Computed values

Task: estimate the r2SCAN+rVV10 on rescaled rev-vdW-DF2 geometries result for inward diffusion of H at the Mo(100) surface (the most weakly bound atom of an adsorbed layer of 10.1 H atoms/nm² (8 per cell), with the others left on the surface, from its most stable site up to 2.15 Å deep to that 2.15 to 4.3 Å deep) (remark: not checked against measurements).
Answer: zero-point-exclusive overall barrier height 0.43 eV